Simulation summary

Compound & Symmetry & Method & Remark & Piezoelectric stress coefficient (e15) [C/m²] & Piezoelectric stress coefficient (e24) [C/m²] & Piezoelectric stress coefficient (e31) [C/m²] & Piezoelectric stress coefficient (e32) [C/m²] & Piezoelectric stress coefficient (e33) [C/m²] \\
\hline
Y$_3$GaO$_6$ & Cmc2$_1$, No. 36 & r2SCAN & signs depend on the cell's orientation & 0.30 & 0.20 & -0.06 & -0.23 & 0.21 \\